DFT results

| Compound | Space group | Case | Functional | Remark | ²⁷Al isotropic hyperfine coupling constant [MHz] | ²⁷Al dipolar hyperfine coupling b (A∥ = a_iso + 2b) [MHz] |
|---|---|---|---|---|---|---|
| wurtzite AlN | - | Ru_Al, charge +2, spin 1/2, about Cs symmetry, nucleus: Al with 4 N at 1.87 to 1.96 Å, 3.2 Å from the atom with the most spin | PBEsol on HSE06 geometries | the isotropic part lacks core polarization | 6.01 | 2.75 |
| alpha-Al2O3 | R-3c | Mg_Al-Si_Al, charge +1, spin 1/2, about C1 symmetry, nucleus: Al with 6 O at 1.83 to 1.98 Å, 1.87 Å from the atom with the most spin | PBEsol on HSE06 geometries | the isotropic part lacks core polarization | -16.1 | 0.42 |